At the GGA-PBEsol level, HfTi2Nb3C5N (Cm) shows a shortest bond length from N to its first coordination sphere of 2.112 angstrom and a maximum first-shell N–neighbour separation r_max of 2.275 angstrom. At the GGA-PBEsol level, Hf2Nb3CN4 (Cm) shows a shortest bond length from N to its first coordination sphere of 2.153 angstrom and a maximum first-shell N–neighbour separation r_max of 2.369 angstrom. According to GGA-PBEsol, ZnGeN2 (zinc germanium nitride) (P3m1, #156) (+1.5% biaxial strain in the (0001) plane) (remark: doubtful) has a shortest bond length from N to its first coordination sphere of 1.786 angstrom. At the r²SCAN level, SiGe5N8 (Pm) shows a shortest bond length from N to its first coordination sphere of 1.734 angstrom and a maximum first-shell N–neighbour separation r_max of 1.870 angstrom. At the GGA-PBEsol level, Sc4N3F3 (C2, #5) shows a shortest bond length from N to its first coordination sphere of 2.024 angstrom and a maximum first-shell N–neighbour separation r_max of 2.270 angstrom. According to LDA, GaB2N2As (Cm) has a shortest bond length from N to its first coordination sphere of 1.553 angstrom and a maximum first-shell N–neighbour separation r_max of 1.760 angstrom. According to GGA-PBEsol, Zr5TiN6 (C2/m, #12) has a shortest bond length from N to its first coordination sphere of 2.201 angstrom and a maximum first-shell N–neighbour separation r_max of 2.325 angstrom. At the PBE+D3(BJ) level, InVN2Cl2 (Cm) shows a shortest bond length from N to its first coordination sphere of 1.647 angstrom and a maximum first-shell N–neighbour separation r_max of 2.148 angstrom. According to GGA-PBEsol, GeSi2N4 (Pm) has a shortest bond length from N to its first coordination sphere of 1.722 angstrom and a maximum first-shell N–neighbour separation r_max of 1.836 angstrom. According to r²SCAN, HfZr2Nb2N5 (R3m, #160) (-1.6% biaxial strain in the (0001) plane) (remark: doubtful: the k-mesh, or the interpolation on it, may be too coarse) has a shortest bond length from N to its first coordination sphere of 2.209 angstrom and a maximum first-shell N–neighbour separation r_max of 2.293 angstrom. According to r²SCAN, WMoN2 (Cc) has a shortest bond length from N to its first coordination sphere of 2.136 angstrom and a maximum first-shell N–neighbour separation r_max of 2.261 angstrom. At the GGA-PBE level, SiGe2N4 (P21/m, #11) shows a shortest bond length from N to its first coordination sphere of 1.739 angstrom and a maximum first-shell N–neighbour separation r_max of 1.871 angstrom. According to r²SCAN, Hf2Ti2CN3 (Cm, #8) has a shortest bond length from N to its first coordination sphere of 2.177 angstrom and a maximum first-shell N–neighbour separation r_max of 2.244 angstrom. At the GGA-PBEsol level, TaNb5N6 (C2/m, #12) shows a shortest bond length from N to its first coordination sphere of 2.095 angstrom and a maximum first-shell N–neighbour separation r_max of 2.291 angstrom. At the GGA-PBEsol level, YInGaN3 (C2/m, #12) shows a shortest bond length from N to its first coordination sphere of 2.139 angstrom and a maximum first-shell N–neighbour separation r_max of 2.521 angstrom. According to GGA-PBEsol, Ta3Nb3CN5 (Cm, #8) has a shortest bond length from N to its first coordination sphere of 2.172 angstrom and a maximum first-shell N–neighbour separation r_max of 2.227 angstrom. At the GGA-PBEsol level, MgScGaSnN4 (Pm) shows a shortest bond length from N to its first coordination sphere of 1.939 angstrom and a maximum first-shell N–neighbour separation r_max of 2.115 angstrom. According to r²SCAN, GeSi5N8 (Pm, #6) has a shortest bond length from N to its first coordination sphere of 1.712 angstrom and a maximum first-shell N–neighbour separation r_max of 1.830 angstrom. According to r²SCAN, In3AlN4 (Cm, #8) has a shortest bond length from N to its first coordination sphere of 1.909 angstrom and a maximum first-shell N–neighbour separation r_max of 2.223 angstrom. At the r²SCAN level, InGa5N6 (Cm, #8) shows a shortest bond length from N to its first coordination sphere of 1.909 angstrom and a maximum first-shell N–neighbour separation r_max of 2.150 angstrom. At the GGA-PBEsol level, In5AlN6 (Cm, #8) shows a shortest bond length from N to its first coordination sphere of 1.898 angstrom and a maximum first-shell N–neighbour separation r_max of 2.214 angstrom. According to GGA-PBE, GaIn2BN4 (Cm, #8) has a shortest bond length from N to its first coordination sphere of 1.504 angstrom and a maximum first-shell N–neighbour separation r_max of 2.134 angstrom. At the LDA level, AlB3N3P (Cm) shows a shortest bond length from N to its first coordination sphere of 1.480 angstrom and a maximum first-shell N–neighbour separation r_max of 1.618 angstrom. At the GGA-PBEsol level, InAl2N3 (Cc, #9) shows a shortest bond length from N to its first coordination sphere of 1.872 angstrom and a maximum first-shell N–neighbour separation r_max of 2.169 angstrom. At the GGA-PBEsol level, Ge2HfN4 (Cc, #9) shows a shortest bond length from N to its first coordination sphere of 1.788 angstrom and a maximum first-shell N–neighbour separation r_max of 2.070 angstrom. At the PBE+D3(BJ) level, InAlNSb (Pm, #6) shows a shortest bond length from N to its first coordination sphere of 1.872 angstrom and a maximum first-shell N–neighbour separation r_max of 1.936 angstrom. According to r²SCAN, ZrTi5N6 (C2/m, #12) has a shortest bond length from N to its first coordination sphere of 2.079 angstrom and a maximum first-shell N–neighbour separation r_max of 2.209 angstrom. According to GGA-PBEsol, Sc2AlN3 (C2/m, #12) has a shortest bond length from N to its first coordination sphere of 2.086 angstrom and a maximum first-shell N–neighbour separation r_max of 2.243 angstrom. According to GGA-PBEsol, Ge3Si3N8 (Pm, #6) has a shortest bond length from N to its first coordination sphere of 1.725 angstrom and a maximum first-shell N–neighbour separation r_max of 1.856 angstrom. According to r²SCAN, Hf5ZrN6 (P2/m, #10) has a shortest bond length from N to its first coordination sphere of 2.218 angstrom and a maximum first-shell N–neighbour separation r_max of 2.313 angstrom. At the GGA-PBE level, Ti2Nb3VN6 (Cm) shows a shortest bond length from N to its first coordination sphere of 2.028 angstrom and a maximum first-shell N–neighbour separation r_max of 2.260 angstrom. According to LDA, TaMo5N6 (C2/m, #12) has a shortest bond length from N to its first coordination sphere of 2.137 angstrom and a maximum first-shell N–neighbour separation r_max of 2.188 angstrom.